Simulation summary

HSE06 hybrid DFT run on La₄CuTi₂O₁₁ [P4/mmm] finished: calculated Eg (direct) = 3.06 eV, density = 6.07 g cm⁻³, formation energy with respect to competing phases = 98 meV atom⁻¹
HSE06 hybrid DFT run on CsPN₂ [C2/c] finished: calculated Eg (direct) = 4.60 eV, density = 3.96 g cm⁻³, formation energy with respect to competing phases = -18 meV atom⁻¹